Simulation summary

| compound | symmetry | case | method | remark | E<sub>form</sub> [eV] |
|---|---|---|---|---|---|
| Ga3Al4N7 | C2/m | neutral Al vacancy (site 2 of 2), 42-atom cell, from the pure elements | PET-OMat-S (machine-learned potential) | - | 6.73 |
| AlTa<sub>2</sub>ZrC<sub>2</sub> | P6<sub>3</sub>/mmc, hexagonal | neutral Zr on the Al site, 48-atom host supercell, chemical potentials taken from the elemental phases | DFT-HSE06 | doubtful: it includes the strain energy of another functional's geometry | 0.98 |
| Al7As2Sb5 | Cm | neutral Al vacancy (site 7 of 7), 42-atom cell, from the pure elements | DFT-HSE06 | doubtful: it includes the strain energy of another functional's geometry | 3.31 |
| Sn<sub>4</sub>S<sub>3</sub>Se<sub>4</sub>Te | Pm, monoclinic | neutral Sn on the S site (site 3 of 3), 24-atom host supercell, chemical potentials taken from the elemental phases | DFT (LDA) | - | 1.37 |